Simulation summary

r²SCAN+U, scaled to measurement gives Ba2CaPt3O6 [Fmmm, orthorhombic] an energy of Mn²⁺'s emission from r2SCAN+U of 1.84 eV. PBEsol, at the ground state's structure gives Gd(OH)2Cl [P21/m] an estimated depth of Ce³⁺'s 5d level below the conduction band of 0.46 eV. r2SCAN meta-GGA predicts that a dilute Nb solute in D03 Fe3Co [Fm-3m] has a heat of solution of Nb of 0.53 eV, a heat of solution of Nb at saturation of 0.57 eV and a change of volume by one atom of Nb of 6.5 Å³. GGA-PBEsol gives CaScBi [I4/mmm] a bulk modulus of 47 GPa. r2SCAN meta-GGA gives Zr5Au3 [P4/mmm, tetragonal] a shear modulus of 39 GPa and a Young's modulus of 106 GPa. r²SCAN+rVV10 gives BiScS3 [Pnma, orthorhombic] a density-of-states mass of the electrons of 0.44 mₑ, a density-of-states mass of the holes of 2.26 mₑ, an electrons' least distance to the next band, among the states near their edge of 0.39 eV, an electron mass in the lightest direction of 0.27 mₑ, an electron mass in the heaviest direction of 0.71 mₑ and a distance from the electrons' edge to the other spin's of 0.00 eV. HSE06 hybrid DFT predicts that Ag2In2SiS6 [Cc, monoclinic] has a calculated least direct gap of 2.09 eV and a calculated band gap with spin-orbit coupling of 2.09 eV. In the lab, Ag2In2SiS6 (Cc) shows a band gap of 2.41 eV (monoclinic). r2SCAN meta-GGA predicts that Mn2Rh3Al [Cmmm] has a net magnetic moment of 0.00 μB per atom. r2SCAN meta-GGA gives CaAl2Se4 [Cccm, orthorhombic] a volume of 25.4 Å³ per atom. r²SCAN+rVV10 predicts that a fluorine interstitial in Ga2SiTe [I-42d, tetragonal] has a volume that one added F atom takes up of 5.5 Å³ and a change of the cell's net moment with one F atom added of 0.00 μB. HSE06 hybrid DFT predicts that Hg5In2S8 [C2] has a calculated least direct gap of 1.18 eV and a calculated band gap with spin-orbit coupling of 1.18 eV. r2SCAN meta-GGA predicts that V20PdSi4C7 (112) [Cmm2, orthorhombic] has a surface energy of 2.63 J/m². HSE06 hybrid DFT predicts that Ca2BiVO6 [Cmc21, orthorhombic] has a calculated band gap of 4.20 eV. r²SCAN+rVV10 predicts that Na4Ge2Te5 [P-1, triclinic] has a bulk modulus of 20 GPa. r2SCAN meta-GGA gives Mg4Ag5In (10-17) [R-3m, rhombohedral] a surface energy of 0.93 J/m². HSE06 hybrid DFT predicts that Cu2MgSiS4 [Pmn21, orthorhombic] (wavelength: 589) has a refractive index at 589 nm on HSE06's bands of 2.42 and a birefringence at 589 nm on HSE06's bands of 0.058.